Simulation summary

* SrRuSi3 [I4mm]: DFT-r2SCAN colour CIELAB (L*) 80, colour CIELAB (a*) 5, colour CIELAB (b*) 9, colour CIELAB (C*) 10
* Sc3Ag4Al4 [Immm]: DFT-r2SCAN colour CIELAB (L*) 75, colour CIELAB (a*) 4, colour CIELAB (b*) 8, colour CIELAB (C*) 9
* BaRuGe2 [P21/m]: DFT-r2SCAN colour CIELAB (L*) 75, colour CIELAB (a*) 0.00, colour CIELAB (b*) 4, colour CIELAB (C*) 4
* In5Te3 [Cmcm]: r²SCAN+rVV10 colour CIELAB (L*) 82, colour CIELAB (a*) -1, colour CIELAB (b*) -2, colour CIELAB (C*) 2
* NbNi2Zn2 [Cmmm]: DFT-r2SCAN colour CIELAB (L*) 82, colour CIELAB (a*) 5, colour CIELAB (b*) 7, colour CIELAB (C*) 9
* NaAc4Co3O12 [Im-3]: r²SCAN+U colour CIELAB (L*) 49, colour CIELAB (a*) -3, colour CIELAB (b*) -2, colour CIELAB (C*) 4
* WFe5 [P4/mmm]: DFT-r2SCAN colour CIELAB (L*) 79, colour CIELAB (a*) 1, colour CIELAB (b*) 3, colour CIELAB (C*) 3
* Y3NiPt2Sn3 [P-62m]: DFT-r2SCAN colour CIELAB (L*) 75, colour CIELAB (a*) 6, colour CIELAB (b*) 4, colour CIELAB (C*) 7